Q: What does r2SCAN meta-GGA give for Al$_{2}$GaAg$_{2}$ [No. 164]?
A: The formation energy from the elements is 0.1 eV atom⁻¹.